r2SCAN+rVV10 predicts that Na6MgBr6Cl2 (Fm-3m) has an E_f of -1.86 eV per atom.